Simulation summary

[r2SCAN] Pt-Au-Al compound Pt2Au3Al10 (Immm): lowest plasma energy ħω_p over all polarisations = 7.16 eV, α_sol (flat surface) = 21 %, localised surface plasmon Q factor (−ε_1/ε_2) for 633 nm light = 4.17, power reflection coefficient at 633 nm = 88 %, luminous transmittance in daylight (10 nm film) = 68 %, reflectance contrast between polarisations at 633 nm = 1 points
[PBE] Ca-Pt-Al compound CaPtAl6 (P4/mmm), wavelength: 633, thickness: 10: lowest plasma energy ħω_p over all polarisations = 4.57 eV, power reflection coefficient at 633 nm = 60 %, localised surface plasmon Q factor (−ε_1/ε_2) for 633 nm light = 0.00, L* = 82, CIELAB a* = 1, CIE 1976 colour parameter b* = 0.00